Calculated properties

formula, space group, system, theory, remark, result
"Ir(111), with a quarter layer of O in fcc hollows (2×2)", -, "Ru atom (in C5H5Ru; bonded to 5 C, and to O and 3 Ir of the surface) of the adsorbed product of the step RuCp2 → Ru(C5H5)* + C5H5*, coverage 0.98 per nm²", RPBE ΔSCF on r2SCAN+rVV10 geometries, "its lab check passed, but had no case like this; its calibration, in a metal, may not carry over; the product may have lower forms; less sure for a transition metal in a compound", ruthenium 3d5/2 electron binding energy below the Fermi level after calibration against a single experimental peak 279.91 eV
"Rb–Rh pair (neutral atoms, isolated)", -, "collision: head-on, energy: CM frame, electronic state: lowest found", scalar-relativistic MP2, "not checked against measurements; far from CCSD(T), as second order isn't enough", distance of closest approach at 1 eV 1.800 Å; distance of closest approach at 3 eV 1.721 Å; distance of closest approach at 10 eV 1.570 Å
Si(100)-(2×1):H with H–Si–Si–H dimers, -, "C atom (in C4H9O; bonded to 2 H and 2 C; one of 2 alike) of reacted butanal (turned into C4H9O (with H from the slab, on Si)), surface coverage 0.85 nm⁻²", HSE06 ΔSCF on r2SCAN+rVV10 geometries, not checked against measurements; other products may be lower, "core-level C 1s binding-energy shift (relative to C bonded to 2 H and 2 C in gaseous butanal, 1.52 and 1.52 Å from its heavy neighbours) -1.67 eV"
MgZn2-type Cu2Cd, -, "(11-20) single crystal, transport along [0001], fully diffuse surface scattering (p = 0)", r2SCAN + a Boltzmann size-effect model, not checked against measurements; its bulk resistivity comes from a calculation that missed its lab check, thin-film resistivity at 295 K and 5 nm thickness 19.6 μΩ·cm; thin-film resistivity at 295 K and 10 nm thickness 14.0 μΩ·cm; thin-film resistivity at 295 K and 20 nm thickness 11.0 μΩ·cm
decomposition of chemisorbed or physisorbed Al(C2H5)3Cl to surface-bound Al(C2H5)3 and Cl on Al/Sc-terminated Al3Sc(111), -, -, rev-vdW-DF2, "the barrier may be too low, as DFT didn't follow the whole path", Al-Cl bond length in the transition state (breaking bond) 3.88 Å; magnitude of the TS imaginary frequency with the slab atoms held fixed 23 cm-1; net adsorbate charge at the transition state from Bader analysis -0.98 e; ΔZPE‡ (forward) -0.02 eV
N occupying the oxygen site in a-InGaZnO4, -, "where the host O had bonds of 1.89 Å to Ga, 1.95 Å to Zn and 2.12 Å to In", DD-PBE0, "a learned potential made the glass; not checked against measurements, and a related check on crystals missed; a single hole may be bound too weakly; one site in one model; includes a lasting rearrangement of the glass", effective electron correlation energy (U) 0.09 eV
Ti2AlC, P63/mmc, interstitial Co, HSE06 on r2SCAN geometries, -, "Co site moment, m(Co) 1.62 Bohr magnetons"
polar orthorhombic (Pca21) Hf0.5Zr0.5O2 with W on 12.5% of the cation sites and compensating vacancies on 6.25% of the cation sites, -, "stress-free, one quasi-random Zr14Hf12W4O64 cell, single domain, axis 1 the long one and 3 along the polarization as counted from fluorite", r2SCAN+rVV10, "not checked against measurements; the polar phase is strongly distorted; uncertain, as one strain is very soft", piezoelectric charge coefficient (d31) -6.5 pm/V; piezoelectric charge coefficient (d32) 0.1 pm/V; piezoelectric charge coefficient (d15) -7.0 pm/V; piezoelectric charge coefficient (d24) 3.5 pm/V
"Pt (111), bare", -, "reaction Hf(NMe2)4 → C8H23HfN4* + H* (by C-H scission; Hf(NMe2)4 = tetrakis(dimethylamido)hafnium) at a full inhibitor layer of butanethiol (bound by BuSH → C4H9S* + ½ H2; 5.4 per nm²), 1.67 nm² of surface per supercell", rev-vdW-DF2//r2SCAN+rVV10, "not checked against measurements; a higher saddle may lie on the way; a surface atom is drawn up, over an unknown barrier; an unconfirmed saddle", "TS energy relative to separated reactants 2.14 eV; ETS − EIS, with the adsorbed state as initial state (IS) 2.66 eV; ETS(inhibited) − ETS(uninhibited), each at its best site 4.90 eV"
the gas-phase dissociation TiO(OH)2⁻ → TiO(OH) + OH⁻, -, -, ωB97M-V//ωB97X-D3(BJ), not checked against measurements, dissociation energy D_0 4.68 eV
gaseous La(iPrCp)⁻, -, "doublet, anion of: (isopropylcyclopentadienyl)lanthanum", ωB97X-D3(BJ), -, zero-point vibrational energy (ZPVE) 4.566 eV
diamond-cubic Ge, Fd-3m, "N on Ge's site, at the measured lattice, charge -1, atom: Ge with 1 N at 1.94 Å and 3 Ge at 2.44 to 2.53 Å, 1.9 Å from the defect", HSE06 ΔSCF on r2SCAN geometries, such values missed their lab check; one k-point can split like atoms by about 0.3 eV, Ge 2p binding energy shift with respect to the pristine bulk 0.30 eV
Sn-doped polar orthorhombic (Pca2_1) ZrO2 with Sn on 3.12% of the cation sites and uncompensated vacancies on 1.56% of the O sites, -, "zero stress, single Zr31SnO63 SQS, homogeneous polarization switching via the tetragonal phase", DFT-LDA, the same calculation in r2SCAN+rVV10 missed its lab check; real films switch at far lower fields, "intrinsic coercive field from the maximum slope of the switching path, forward 8.6 MV/cm; intrinsic coercive field from the maximum slope of the switching path, backward 6.8 MV/cm"
clean InP(110) with adsorbed XeF2, -, "coverage 0.68 per nm², reacted: split into Xe (unbound), F (on P) and F (on In), 2 Xe-F bonds opened", ωB97M-V//r2SCAN+rVV10, the same calculation in r2SCAN+rVV10 missed its lab check; other products may be lower, "ΔE_ads, reactive, from the gas phase (exothermic < 0) -5.50 eV"
the gas-phase dissociation SiH2(vinyl)⁻ → SiH2 + C2H3⁻, -, -, ωB97M-V//ωB97X-D3(BJ), not checked against measurements, dissociation energy D_0 3.76 eV
bare (0001)-oriented ruthenium surface, -, "surface Ru atom (bonded to 9 Ru, and to Cl of the adsorbate; level with the adsorbate-free surface's top heavy atom; one of 4 alike) beside intact adsorbed NbCl5, surface coverage 0.99 nm⁻²", r2SCAN on r2SCAN+rVV10 geometries, -, "ground-state Bader charge of Ru 0.06 e; Q_Bader of Ru (final state, incl. core-hole charge) -0.21 e; spread of initial-state Ru 3d5/2 binding-energy shifts over like sites (maximum minus minimum) 0.05 eV"
amorphous In-Ga-Zn oxide (In:Ga:Zn = 5:1:3), -, "O atom (bonded to 3 In and 1 Zn; 3.73 Å from the defect) at an O vacancy (charge +2; the missing O was bonded to 4 In; nearest metals In at 2.1 Å, In at 2.4 Å, In at 2.5 Å, In at 2.6 Å and Zn at 3.7 Å)", r²SCAN, "not checked against measurements; a learned potential made the glass; without the cell's charged background, about 0.2 eV higher per unit of positive charge; with the core hole its sign may differ", initial-state O 1s binding energy relative to the average for oxygen in the defect-free film -0.13 eV; change in the atom's initial-state O 1s binding energy on introducing the defect -0.06 eV
clean amorphous HfO2, -, "reaction [C6H5N]H* + MoCl5 → [C6H5N]MoCl4* + HCl at a full inhibitor layer of aniline (bound by aniline → C6H6N* + H*; 1.7 per nm²), less one molecule per cell,, 1.19 nm² surface unit cell, gas-phase pressure of 10 Pa", transition-state theory on r2SCAN+rVV10, not checked against measurements; an upper limit; one patch of a glass that a learned potential made; other bonds change too; the reference layer relaxed to a lower form; with estimated vibrations, "Ea,des of the gaseous product at 400 °C (Arrhenius) 0.93 eV; log10 of the pre-exponential factor for product desorption in s⁻¹ at 400 °C 14.5; 400 °C desorption rate constant of the gaseous product, as log10(k/s⁻¹) 7.5"
"Mo_Si in NiSi2(111) (Si termination, depth 4.6 Å)", -, optimized geometry has Mo off its nominal site, r2SCAN+rVV10 on rescaled rev-vdW-DF2 geometries, the same calculation in rev-vdW-DF2 missed its lab check on pure metals, energy to replace one silicon atom with molybdenum using the elemental solids as reservoirs 1.10 eV
adsorbed CH2NH2 on Al-terminated Al3Ta(110), -, -, optB88-vdW//rev-vdW-DF2, the same calculation in rev-vdW-DF2 missed its lab check, "formation energy taking CH4(g), NH3(g) and H2(g) as reference states 0.25 eV"
clean GaAs(001)-β2(2×4), -, "reaction Zn(CH3)2(g) → ZnCH3* + CH3* (dissociative adsorption) at the two atoms of one dimer (bare As and bare As), top-layer dimer, 2.55 nm² cell", r2SCAN+rVV10, this method missed its lab check on barriers; a lower path may exist, "surface reaction barrier from the adsorbed reactant, E_act 1.67 eV; transition state energy with respect to the isolated reactants 1.18 eV; reverse reaction barrier 1.93 eV; overall activation energy, largest rise from any state to a later one 1.67 eV"
the gas-phase abstraction Al(CH3)2Cl + SiH3 → Al(CH3)2 + SiH3Cl, -, -, ωB97X-D3(BJ), -, Al–Cl interatomic distance for the bond that reacts in the first reactant 2.11 Å; Mayer bond order of the reacting Al-Cl bond in the first reactant 1.14; net charge on the Al atom in reactant 1 by Hirshfeld partitioning 0.58 e
gaseous BH2Br, -, name: bromoborane, B2GP-PLYP-D3(BJ)//ωB97X-D3(BJ), not checked against measurements, EA_vert -0.03 eV; EA_ad 0.20 eV; E(neutral) − E(anion) at the anion's equilibrium geometry 0.74 eV
isolated Au atom on suspended graphene with a 555-777 reconstructed double vacancy, -, -, rev-vdW-DF2 on r2SCAN+rVV10 geometries, not checked against measurements, trans-sheet penetration energy barrier measured from the as-landed position 4.83 eV